DFT results

Task: estimate the r²SCAN+rVV10 result for monolayer PtSe2 stacked on monolayer MoO3 (remark: unreliable, as it has next to no gap).
Answer: binding energy 10.9 meV/Å² and spacing 3.00 Å

Task: estimate the r²SCAN+rVV10 result for monolayer SnSe2 stacked on monolayer MoO3 (remark: unreliable, as it has next to no gap).
Answer: binding energy 9.15 meV/Å², spacing 3.03 Å and interface dipole -0.641 eV

Q: What does r²SCAN+rVV10 give for monolayer WS2 stacked on monolayer CdPSe3?
A: The binding energy is 15.1 meV/Å², the spacing is 3.48 Å and the interface dipole is 0.0453 eV.

Q: What does r²SCAN+rVV10 give for monolayer MoSSe stacked on monolayer In2Se3-tet?
A: The binding energy is 14.6 meV/Å², the spacing is 3.53 Å and the interface dipole is 0.0128 eV.